formula & symmetry & case & functional & remark & result \\
\hline
amorphous In-Zn oxide (In:Zn = 1:5) & - & Zn atom (neighbours O at 1.94, 2.01 and 2.04 Å; H at 1.66 Å; nearest metal Zn at 2.73 Å; 1.66 Å from the defect) at an O vacancy holding two H (charge 0; as two H on metals; the missing O was bonded to 4 Zn; nearest metals Zn at 1.9 Å, Zn at 1.9 Å, Zn at 2.3 Å, Zn at 2.4 Å and Zn at 3.1 Å) & DFT-r2SCAN & not checked against measurements; a learned potential made the glass; with the core hole its sign may differ & initial-state chemical shift of the Zn 1s binding energy from its mean in the defect-free film 0.76 eV; initial-state Zn 1s core-level binding energy shift relative to the same atom in the defect-free structure 0.92 eV \\
gaseous Cu(OH)(iPr-amd)⁻ & - & singlet, rearranged, anion of: (N,N'-diisopropylacetamidinato)(hydroxo)copper & ωB97X-D3(BJ) & - & R_Cu–O 1.836 Å; minimum Cu-N distance 1.895 Å \\
GaN (gallium(III) nitride) & - & manganese-magnesium pair (MnGa–MgGa), charge 0, spin 3/2, about Cs symmetry, nucleus: Ga with 4 N at 1.93 to 2.01 Å, 3.18 Å from the atom with the most spin & DFT-HSE06 & the isotropic part lacks core polarization & gallium-69 hyperfine parameter along the principal axis of weakest coupling 16.8 MHz; middle principal value of A(⁶⁹Ga) by magnitude 17.0 MHz; principal value of A(⁶⁹Ga) with the greatest magnitude 19.6 MHz \\
(101)-oriented alpha-cristobalite SiO$_{2}$ with 4.9 Q3 Si-OH surface sites per nm² & - & band of the symmetric C-H stretch of CH3 bonded to Al (2 modes per cell) at the reacting site after the step Hf-O-H* + AlMe3 → Hf-O-AlMe2* + CH4 (earlier: HfCl4 binds at O-H and loses Cl as HCl, then H2O replaces the grafted group's Cl with OH, releasing HCl (three times)), computational cell 1.6 nm² in area & rev-vdW-DF2 & the product may have lower forms & average length of the stretching bonds 1.105 Å \\
amorphous In-Zn oxide (In:Zn = 1:1) & - & In atom (bonded to 6 O; 3.60 Å from the defect) at an O vacancy holding one H (charge +1; as H on metal; the missing O was bonded to 3 In and 1 Zn; nearest metals Zn at 1.8 Å, In at 2.2 Å, In at 2.3 Å, In at 2.8 Å and In at 2.9 Å) & DFT-r2SCAN & not checked against measurements; a learned potential made the glass; without the cell's charged background, about 0.2 eV higher per unit of positive charge; with the core hole its sign may differ & initial-state chemical shift of the In 1s binding energy from its mean in the defect-free film 0.08 eV; initial-state In 1s core-level binding energy shift relative to the same atom in the defect-free structure -0.05 eV \\
amorphous InGaZnO$_{4}$ with 6.9 OH/nm² & - & band of the In-O stretch of OH bonded to Al and In (mixed with the bend of OH bonded to Al and In; the higher in wavenumber of 2 such; one mode per cell) at the reacting site before the step O-H* + O-AlMe2* → (O)2AlMe* + CH4 (earlier: AlMe3 monomer binds at O-H and loses Me as CH4), computational cell 1.2 nm² in area & r2SCAN+rVV10 & one small patch, and a learned potential made the glass; noisy force constants & interatomic force constant along the bond axis, from the Cartesian Hessian 5.8 eV/Å²; participation of the named motion in the band 30 % \\
amorphous In-Ga mixed oxide with a molar In-to-Ga ratio of 1:5 & - & Ga atom (bonded to 5 O at 1.88 to 2.00 Å) (the lower in coupling of 2 such), undefected host, quenched structure no. 4 & r2SCAN with semicore states & such values missed their lab check; a learned potential made the glass & NQCC C_Q for Ga-71 -25.8 MHz \\
AlN (aluminium nitride) & - & vacancy-silicon pair (VN–SiAl), charge +1, spin 1/2, about Cs symmetry, nucleus: Al with 3 N at 1.88 to 1.90 Å, 3.19 Å from the atom with the most spin, mean of 2 alike & PBEsol on HSE06 geometries & the isotropic part lacks core polarization & isotropic component of the aluminum-27 hyperfine interaction 91.8 MHz; ²⁷Al anisotropic hyperfine constant b (A∥ = a + 2b) 7.30 MHz \\
Al$_{2}$SiO$_{5}$/GaN(0001) interface with a nearby nitrogen vacancy & - & 1.5 Å into GaN from interface 1, Ga-face GaN (0001) / Al$_{2}$SiO$_{5}$, 4-fold Ga coordination & TASK & one site in one model; the defect moves or rebonds away from this site; the same calculation in HSE06 missed its lab check & U_eff (q = 0) -0.59 eV \\
HfZrO4 & Pc & Al on Zr's site next to Sc on Hf's site, polar orthorhombic phase, Hf and Zr in alternate (001) planes, charge -1, spin 1/2, about C1 symmetry, nucleus: Sc with 7 O at 2.04 to 2.41 Å, part of the defect, 2.41 Å from the atom with the most spin & DFT-HSE06 & transition-metal guests' couplings missed their lab check; this charge is never the stable one & a$_{iso}$(⁴⁵Sc) -4.84 MHz; anisotropic hyperfine constant b of ⁴⁵Sc (A∥ = a + 2b) 0.94 MHz \\
a shorted capacitor of polar (Pca21) HfO2 (001) between W(110) electrodes & - & 8 cation planes thick, bcc W strained to fit the film, abrupt single-domain model, polarization counted from cubic fluorite, with 1/2 O removed and 1/2 N added for each outermost cation at its top interface, polarized away from the top interface & r2SCAN+rVV10 & the same calculation in HSE06 missed its lab check & electron Schottky barrier height with polarization pointing away from the interface 1.80 eV; electron Schottky barrier height with polarization pointing toward the interface 2.36 eV; Φ$_{p}$ (P pointing away from the interface) 3.20 eV; hole barrier Φ$_{h}$ at the interface with positive bound polarization charge 2.64 eV \\
dissociation step *RhCl(CO) → *RhCl + *CO on O/Rh(211) with 15.0 O atoms per nm² already on the surface & - & slab area 1.07 × 10⁻¹⁴ cm² per cell & harmonic transition-state theory on rev-vdW-DF2 & this method missed its lab check on clean surfaces' barriers; the surface itself rearranges; the layer rearranges into a higher form than its reference, and a lower one may exist; an adsorbed state may be short-lived; the search may have missed a lower arrangement of the layer & lg(k$_{rev}$/s⁻¹) at 300 °C, site-normalised, unit coverages 0.0 \\
Ag/Zn(0001) (single adatom) & - & - & RPBE & the same calculation in r2SCAN+rVV10 missed its lab check on metal adatoms & E$_{ads}$ (vs. isolated atom, negative = bound) -1.166 eV \\
Hf$_{0.25}$Zr$_{0.75}$O$_{2}$ in the tetragonal P42/nmc structure with Ba replacing 3.12% of the cations, charge-balanced by vacancies on 1.56% of the O sites & - & zero external stress, random alloy modelled by one Zr$_{24}$Hf$_{7}$BaO$_{63}$ SQS & DFT-HSE06 & not checked against measurements; the tetragonal cell is distorted, and is tetragonal only on average & mean electronic dielectric constant 4.60 \\
adsorbate-free Al(111) & - & reaction NH3 → NH2* + H* (dissociative adsorption), slab model with a 1.10 nm² lateral cell & RPBE//r2SCAN+rVV10 & not checked against measurements & ΔE$_{ads}$ before reaction (negative if bound) -0.36 eV; energy of the product relative to the separated reactants 0.43 eV; reaction energy relative to the separated reactants, product at the best site found 0.11 eV \\
antipolar orthorhombic (Pbca) HfO2 with N on 3.12% of the anion sites and F on 3.12% of the anion sites & - & relaxed lattice, Hf$_{32}$O$_{60}$N$_{2}$F$_{2}$ simulation cell & HSE06 on r2SCAN+rVV10 geometries & not checked against measurements & calculated band gap (counting any defect levels) 5.40 eV \\
3C-SiC:Pb (F-43m, 1.56% of C sites, [Pb] = 7.6×10²⁰ cm⁻³) & - & neutral dopants on a regular lattice, r2SCAN cell of the dopant-free crystal, SOC off & HSE06 on r2SCAN geometries & not checked against measurements; other states lie between the host-like edges & calculated minimum filled-to-empty band gap E$_{gap}$ of the doped material across the Brillouin-zone sampling points 0.713 eV \\
amorphous In-Ga mixed oxide with a molar In-to-Ga ratio of 1:2 & - & O atom (bonded to 2 In and 1 Ga; 3.74 Å from the defect) at an O vacancy holding two H (charge +2; as one H on metal and a hydroxyl; the missing O was bonded to 2 In and 1 Ga; nearest metals Ga at 1.9 Å, In at 2.3 Å, In at 2.4 Å, In at 3.4 Å and Ga at 3.5 Å) & HSE06 on r2SCAN geometries & such values missed their lab check; a learned potential made the glass; includes a lasting rearrangement of the glass & NQCC C_Q for ¹⁷O 5.14 MHz \\
Si₂Ge≡Ge• centre near the SiO$_{2}$/relaxed Si$_{0.75}$Ge$_{0.25}$(001) interface & - & 1.4 Å into the Si0.75Ge0.25 from interface 1, total charge 0, reaction: Ge• + HF → Ge-F + H & DFT-r2SCAN & one path at one site in one model; not checked against measurements & reaction energy from isolated reactants to isolated products 1.35 eV \\
non-crystalline In–Ga–Zn oxide with [In]:[Ga]:[Zn] = 2:3:1 & - & O atom (bonded to 2 In and 1 Ga at 1.82 to 2.13 Å), undefected host, quenched structure no. 6 & LAK on r2SCAN geometries & such values missed their lab check; a learned potential made the glass & NQCC C_Q for ¹⁷O 4.00 MHz \\
zircon-type ZrSiO$_{4}$ & - & calcium substituting for silicon (CaSi), each chemical potential set to the energy per atom of the pure element & r2SCAN with HSE06 band edges & not converged with the cell's size; not checked against measurements & defect formation energy at mid-gap 5.40 eV; equilibrium charge state for a mid-gap Fermi level -2 e \\
amorphous GeO2 & - & one H2 molecule & transition-state theory on r2SCAN on r2SCAN+rVV10 geometries & not checked against measurements; a learned potential made the glass; uncertain by an order of magnitude or more; a real film may be far more permeable; in some cells one of the path's saddles is unconfirmed, so the barrier may be too low, or the top is approximate, as no saddle converged & decadic logarithm of the gas permeability coefficient in mol/(m s Pa), low-concentration limit, 25 °C, median of 5 model cells -19.9; decadic logarithm of the gas permeability coefficient in mol/(m s Pa), low-concentration limit, 200 °C, median of 5 model cells -17.4; decadic logarithm of the gas permeability coefficient in mol/(m s Pa), low-concentration limit, 400 °C, median of 5 model cells -16.1 \\
thermal atomic layer deposition of Ir on Ir(100) from Ir(CH$_{2}$CHCH$_{2}$)(CO)$_{3}$ and O$_{3}$, with Ir(CH$_{2}$CHCH$_{2}$)(CO)$_{3}$ dosed first & - & doses: 10 Pa for 2 s then 100 Pa for 10 s, with 5 s purges & a mean-field microkinetic model on rev-vdW-DF2 (worse than guessing on published processes) & this model missed its lab check; the precursor already loosens a ligand as it lands; the model has no sink for the precursor's carbon, so any that stays limits growth; by-products leave only because the model's crowding weakens their binding; unlimited, CVD-like growth from an endless supply of gas, with solid C favoured & net Ir gain per ALD cycle at a substrate temperature of 300 °C 7.1 atoms/nm² \\
monoclinic ZrO2 & P21/c & La on Zr's site next to Ta on Zr's site, charge +1, spin 1/2, about C1 symmetry, nucleus: O with 1 Ta at 2.02 Å, 1 Zr at 2.08 Å, 1 O at 2.09 Å and 1 La at 2.40 Å, 2.09 Å from the atom with the most spin & DD-PBE0 on HSE06 geometries & a lower, rearranged state exists & isotropic ¹⁷O hyperfine constant A$_{iso}$ -54.2 MHz; A$_{dip}$(¹⁷O) (A∥ = A$_{iso}$ + 2A_dip) -65.2 MHz; ¹⁷O C$_{Q}$ -5.98 MHz; net spin within the atom's Voronoi cell 0.390 electrons \\